{"formula": "Σ17 (530)[001] symmetric tilt boundary in bcc molybdenum containing boron impurities", "case": "1.15 at/nm² of solute", "xc": "DFT-r2SCAN", "remark": "this method missed its lab check", "segregation energy from its most stable site in bulk Mo (negative if bound) (most stable site) [eV]": -3.23}